Simulation summary

Se2 Ta1 (R-3m, #166), +2% (0001) biaxial strain | r2SCAN+D3(BJ) | ε⊥ (normal to the (0001) plane): -0.820 %
H2 Hf1 Se1 (R3m, #160), -0.75% (0001) biaxial strain | HSE | ε⊥ (normal to the (0001) plane): 0.231 %
PbCdSnS3 (P3m1), -1.5% biaxial strain in the (0001) plane | HSE | ε⊥ (normal to the (0001) plane): 1.522 %
Cd1 Se2 Sn2 Te1 (P3m1, #156), +1.5% (0001) biaxial strain | r²SCAN | ε⊥ (normal to the (0001) plane): -1.862 %
C3 Si4 Sn3 (R3m, #160), +2% (0001) biaxial strain | r²SCAN | ε⊥ (normal to the (0001) plane): -0.784 %
Al4 In1 P5 (R3m, #160), +1% (0001) biaxial strain | r²SCAN | ε⊥ (normal to the (0001) plane): -0.507 %
Ge6SSeTe4 (P3m1), -2% biaxial strain in the (0001) plane | r2SCAN+rVV10 | ε⊥ (normal to the (0001) plane): 2.677 %
Al5 As6 In2 Sb1 (R3m, #160), -2.25% (0001) biaxial strain | r²SCAN | ε⊥ (normal to the (0001) plane): 1.244 %
Mg1 S3 Zn2 (P3m1, #156), -0.5% (0001) biaxial strain | r²SCAN | ε⊥ (normal to the (0001) plane): 0.334 %
3R-InSe, -2% (0001) biaxial strain | r2SCAN+D3(BJ) | ε⊥ (normal to the (0001) plane): 1.480 %
Cd1 Te5 Zn4 (P3m1, #156), -1% (0001) biaxial strain | r²SCAN | ε⊥ (normal to the (0001) plane): 0.550 %
Mg1 Se2 Te2 Zn3 (P3m1, #156), -2.4% (0001) biaxial strain | HSE | ε⊥ (normal to the (0001) plane): 1.448 %